formula & symmetry & theory & result \\
\hline
LiCrSnS4 & Imma & r²SCAN shifted to the HSE06 gap & refractive index at 589 nm (along a) 3.00; refractive index at 589 nm (along b) 2.91; refractive index at 589 nm (along c) 2.99 \\
Gd4BC2Br3 & P21/m & r²SCAN & states at the Fermi level 0.18 per eV per atom \\